First-principles data

At the optB88-vdW//rev-vdW-DF2 level, the reaction CH3OH* + F* → CH3O* + HF* on Mo(110) precovered with 10.7 F per nm² (1.12 nm² cell) (remark: the same calculation in rev-vdW-DF2 missed its lab check on clean surfaces' barriers; an adsorbed state may be short-lived; the layer has a lower arrangement that the search missed) shows a reverse barrier height, E_b,rev, from products at infinite separation on the surface of 0.38 eV.